According to HSE06 ΔSCF on r2SCAN+rVV10 geometries, a surface Hf atom (bonded to 4 O and 2 H; 0.8 Å below the adsorbate-free surface's top heavy atom) beside reacted Si2H6 (split into H5Si2 (on Hf and O) and H (on Hf)) on bare monoclinic HfO2(001) (coverage 0.95 per nm²) (remark: its lab check passed, but had no case like this; the surface is metastable, as it has a lower form; other products may be lower; less sure for a transition metal in a compound) has a core-level Hf 4f7/2 binding-energy shift (relative to the substrate's own line) of -0.17 eV.